hydroxylated m-ZrO2(-111) slab carrying 4.5 bridging OH groups per square nanometre, reaction O-H* + HfCp(NMe2)3 → O-Hf(C5H5)(NMe2)2* + HNMe2 (first ligand exchange), A_cell = 1.33 nm²; r2SCAN+rVV10; ZPE contribution to Ea (from the adsorbed state): -0.10 eV; zero-point energy correction to the transition-state energy relative to the separated reactants: -0.11 eV; ZPE correction to the reaction energy from separated reactants to separated products: 0.00 eV
polar orthorhombic (Pca21) HfO2 with Sn on 6.25% of the cation sites, (001) film at +2% biaxial strain, one quasi-random Hf30Sn2O64 cell, uniform polarization reversal with the polar and spacer layers swapping roles; HSE06 on r2SCAN+rVV10 geometries; calculated band gap (at the transition state): 5.8 eV
zircon-type ZrSiO4, N-vacancy pair (N_O–V_O), charge 0, spin 1/2, about Cs symmetry, nucleus: O with 1 Si at 1.63 Å and 2 Zr at 2.13 to 2.26 Å, 1.63 Å from the atom with the most spin, mean of 2 alike; PBEsol on HSE06 geometries (remark: this charge is never the stable one); ¹⁷O isotropic hyperfine coupling constant: -20.5 MHz; ¹⁷O dipolar hyperfine coupling T (A∥ = a_iso + 2T): -6.25 MHz; eQV_zz/h at the ¹⁷O nucleus: -2.64 MHz; atomic spin population (Voronoi partitioning): 0.041 electrons
2-atom Pt cluster on the hydroxylated m-HfO2 (-111) surface, with terminal and bridging OH coverages of 2.3 and 2.3 nm⁻², best structure from the search, no reaction with the substrate; HSE06+D3(BJ)//r2SCAN+rVV10 (remark: the same calculation in r2SCAN+rVV10 missed its lab check; rests on an intact structure that is metastable against reacting with the surface); Eb/n relative to isolated adatoms (positive = attractive): -0.41 eV; energy to remove one atom from the cluster as an isolated adatom: -0.81 eV; Eb/n relative to isolated gas-phase atoms (positive = bound): 3.12 eV
hexagonal lanthana (#164), Al-Zr pair (Al_La–Zr_La), charge +1, atom: Al with 4 O at 1.77 to 1.81 Å, part of the defect; r2SCAN; Al Bader charge q (ground state): 2.46 e
gas-phase reaction of RhCl(PF3) with HF giving the oxidative-addition product RhHClF(PF3); ωB97X-D3(BJ); entropy change from separated reactants to the triplet-path TS at 298 K and 1 bar: -109.1 J/(mol K); ZPE term in the triplet-channel enthalpy barrier referenced to infinitely separated reactants: -5.6 kJ/mol
dissociation of adsorbed SiH3Cl into adsorbed SiH2Cl and H on the Cl-covered, Si-terminated TaSi2(10-12) surface (9.2 Cl nm⁻²), slab cell with a surface area of 1.53 nm²; optB88-vdW//rev-vdW-DF2 (remark: the same calculation in rev-vdW-DF2 missed its lab check on clean surfaces' barriers; the layer has a lower arrangement that the search missed; the barrier may be too high, as the path starts above the reactants' lowest state; the surface itself rearranges; counts from the reactant's rearranged layer; the top may be too high, as its layer is in a higher form than the reactant's; may include a further rebuilding of the surface; the layer is metastable); TS energy vs. gas-phase reactant: 1.40 eV
amorphous In-Ga-Zn-O (In:Ga:Zn = 1:3:2), In atom (neighbours O at 2.03, 2.15, 2.24, 2.35 and 2.53 Å; H at 1.88 Å; nearest metal Zn at 3.10 Å; 1.86 Å from the defect) at an O vacancy holding one H (charge +1; as H on metal; the missing O was bonded to 2 In and 1 Ga; nearest metals In at 1.9 Å, In at 2.1 Å, Ga at 2.8 Å, Zn at 3.3 Å and Ga at 3.4 Å); LAK ΔSCF on r2SCAN geometries (remark: not checked against measurements; a learned potential made the glass; without the cell's charged background, about 0.2 eV higher per unit of positive charge); ΔBE(In 3d) relative to the In mean in the defect-free film: 0.33 eV
dimerized Si(100) (2×1) with a monolayer of H, one on each dimer atom, C atom (in C4H10O2Sb; bonded to 2 H, O and C; one of 2 alike) of the adsorbed product of the step Si-H* + Sb(OEt)3 → Si-Sb(OEt)2* + EtOH, coverage 0.85 × 10¹⁴ cm⁻²; r2SCAN ΔSCF on r2SCAN+rVV10 geometries (remark: not checked against measurements; the product may have lower forms); initial-state part of the C 1s shift (relative to C bonded to 2 H, O and C in gaseous Sb(OEt)3): 0.19 eV
single indium adatom at a close-packed step of Mo(110); r2SCAN+rVV10 (remark: this method missed its lab check on barriers; the slab's magnetism may be an artefact); activation energy for adatom hopping on the upper terrace: 0.279 eV; barrier to adatom hopping along the ascending step edge, on the lower terrace side: 0.304 eV; E_hop for descent over the step (from the upper edge): 0.621 eV; Ehrlich–Schwoebel barrier for hopping (step-descent saddle energy minus terrace saddle energy): 0.464 eV; energy barrier for an adatom at the upper step edge to descend by exchange with a step-edge atom: 1.162 eV; additional step-edge barrier for exchange descent, taken as descent saddle energy minus terrace saddle energy: 1.005 eV
transition state for the gas-phase protolysis reaction BBr3 + CH3CH2OH → BBr2OCH2CH3 + HBr, S = 0 pathway; ωB97X-D3(BJ); H-Br distance (forming bond): 1.73 Å; forming-bond H-Br Mayer BO: 0.51
β-silicon nitride, Al-vacancy pair (Al_Si–V_N), N sublattice position coordinated by 3 Si atoms, mean separation 1.73 Å, total spin magnetization 0 μB (charge state 0), 1 μB (charge state -1); HISS + one-dimensional multiphonon theory with HSE06 coupling (remark: from an extrapolated curve; such values missed their lab check badly, and real capture can be far faster); σn (direct multiphonon, 300 K, q = 0): 1.2e-18 cm²
H2 adsorbed on the I-precovered (7.5 nm⁻²), Al/Ni-terminated NiAl(110) surface, slab cell with a surface area of 0.94 nm²; r2SCAN+rVV10//rev-vdW-DF2 (remark: a rough estimate, and no saddle); energy for the molecule to squeeze through the adlayer, with the gas-phase molecule as zero: 0.66 eV
a-InGaZnO4 (cooling rate 3 K/ps), O atom (neighbours Ga at 1.92 Å (which has 3 O), In at 2.22 Å (6 O), In at 2.24 Å (5 O), In at 2.24 Å (5 O); 2.85 Å from the defect) at an O vacancy holding one H (charge 0; as H on metal; the missing O was bonded to 3 Ga; nearest metals Ga at 1.7 Å, Ga at 1.9 Å, Ga at 2.2 Å, Ga at 3.0 Å and Zn at 3.4 Å); HSE06 on r2SCAN geometries (remark: a learned potential made the glass; this form is never the stable one in HSE06); spin-up minus spin-down s-electron count in the atomic PAW sphere: 0.004 electrons; p-projected spin density integrated over the atomic PAW sphere: 0.043 electrons
amorphous In-Ga-Zn oxide (In:Ga:Zn = 1:4:1), H atom (neighbours In at 1.83 Å (which has 5 O); nearest O at 2.69 and 2.75 Å) at an O vacancy holding one H (charge 0; as H on metal; the missing O was bonded to 1 In, 1 Ga and 1 Zn; nearest metals Zn at 2.3 Å, Ga at 2.4 Å, In at 2.6 Å, Ga at 2.9 Å and Zn at 3.1 Å); r2SCAN (remark: a learned potential made the glass; this form is never the stable one in HSE06); spin-up minus spin-down s-electron count in the atomic PAW sphere: 0.004 electrons
V_Si near the SiO2/4H-SiC(11-20) interface, distance to interface 1: 6.8 Å, within 4H-SiC, site coordination: 4 C; HSE06 (remark: one site in one model; one charge is only metastable; this method missed its lab check); (-3/-4) charge transition level above the VBM of 4H-SiC: 3.33 eV; thermodynamic charge-transition level ε(-3/-4) below the conduction-band minimum of 4H-SiC: -0.19 eV; thermodynamic transition level ε(-3/-4) relative to the valence band maximum of amorphous SiO2: 5.71 eV; thermodynamic transition level (-3/-4), energy below the conduction band minimum of amorphous SiO2: 1.76 eV